{"compound": "trigonal Bi2Ge2Te5", "system": "Cu incorporated on the Ge sublattice", "method": "derived from HSE06, and from a hydrogen-like model (on r2SCAN+rVV10's band mass), and from the study of a defect (r2SCAN+rVV10, against HSE06's band edges)", "ionized Cu impurity formation energy for EF at the top of the valence band [eV]": 0.58}
{"compound": "TiGe2F8", "space_group": "Pc", "method": "r2SCAN+rVV10", "incompressibility [GPa]": 21}
{"compound": "FeAlCrO4", "space_group": "P4122, #91", "method": "r2SCAN meta-GGA", "volumetric mass density [g cm⁻³]": 4.75, "E_hull (compound itself excluded from the hull) [meV atom⁻¹]": 60, "E_coh [eV/atom]": 5.70}
{"compound": "Cs2PbC14Bi6", "space_group": "P1, #1", "method": "r2SCAN+rVV10", "magnetic moment [μ_B/atom]": 0.00}
{"compound": "Cu2NiGe", "space_group": "Pmmn", "system": "(201) surface, slab: large", "method": "RPBE", "RPBE ΔE_ads(*H) [eV]": -0.32, "RPBE ΔE_ads(*S) [eV]": -1.10, "ΔE_H* − ΔE_S* (RPBE) [eV]": 0.79}
{"compound": "copper germanate (CuGeO3)", "space_group": "P21/c, #14", "method": "r2SCAN+U", "maximum atomic magnetic moment μ_max [Bohr magnetons]": 0.71, "spontaneous magnetization [T]": 0.00, "energetic preference for ferromagnetism over the lowest-lying alternative ordering [meV per magnetic atom]": -1}
{"compound": "Mg4NiV3P16O48", "space_group": "P-1, #2", "method": "r2SCAN+U", "ΔEf [eV/atom]": -2.54}
{"compound": "Ru3Al2Si", "space_group": "Cmmm, #65", "system": "(100) facet", "method": "r2SCAN meta-GGA", "E_surf [J m-2]": 2.33}